## MgO (Fm-3m), Li on Mg's site next to N on O's site, charge +1, spin 1/2, about C1 symmetry, nucleus: O with 1 N at 1.44 Å, 1 Li at 1.92 Å and 3 Mg at 1.99 to 2.28 Å, 1.44 Å from the atom with the most spin
r2SCAN on HSE06 geometries results
remark: this charge is never the stable one; in a test radical the isotropic part was over 25% off the all-electron value
¹⁷O hyperfine coupling (Axx + Ayy + Azz)/3: -24.7 MHz
anisotropic ¹⁷O hyperfine coupling constant b (A∥ = a + 2b): -25.6 MHz

## monoclinic HfO2 (P21/c), Mg on Hf's site next to interstitial Li, charge 0, spin 1/2, about C1 symmetry, nucleus: O with 1 Li at 2.18 Å, 2 Hf at 2.18 to 2.25 Å and 1 Mg at 2.26 Å, with the most spin
DD-PBE0 on HSE06 geometries results
remark: this charge is never the stable one
¹⁷O hyperfine coupling (Axx + Ayy + Azz)/3: -40.9 MHz
anisotropic ¹⁷O hyperfine coupling constant b (A∥ = a + 2b): -121 MHz
oxygen-17 quadrupole coupling constant (QCC): -14.4 MHz
atomic spin population (Voronoi partitioning): 0.812 electrons